compound & symmetry & system & functional & result \\
\hline
Zr2InAl & I-4m2 & - & DFT (PBEsol) & formation energy -0.36 eV/atom \\
ThSi2-type yttrium disilicide & - & zirconium substituting for yttrium, substitution level 1/10 & MS1 & substitution energy 0.84 eV \\
Sn$_{2}$Rh$_{2}$Sr & I4/mmm & - & PET-OMat-S (machine-learned potential) & formation energy -0.61 eV/atom \\
Hf$_{3}$S$_{4}$SeTe & Cm & - & r2SCAN+D3(BJ) & formation energy -1.67 eV/atom \\